formula, space group, case, method, remark, net magnetization [μB/atom]
CoCu2Pt, "P4mm, no. 99", -, RPBE, -, 0.48
HfO8V2W, "Pmmm, no. 47", -, PBE, -, 0.28
CoGa4Zr, "Cmcm, no. 63", -, PBE, -, 0.00
Al2FeMnSn2, "P-4m2, no. 115", -3.6% (001) biaxial strain, AM05, -, 0.42
Al13Cr4Ga4, "F-43m, no. 216", -, PBE, -, 0.04
ScV2N2I, P-6m2, -, LDA, -, 0.00
LaFe3B4O12, R32, +1.5% biaxial strain in the (0001) plane, HSE06, not the ground state, 0.75
Ba2HgMnS4, "P4/mmm, no. 123", alternating spin-up and spin-down (100) planes, HSE03, -, 0.00